DFT results

compound & symmetry & theory & calculated fundamental gap from G0W0 without electron–hole interaction [eV] \\
\hline
Lu2O3 & R-3c & G0W0 from r²SCAN, before the exciton & 6.40 \\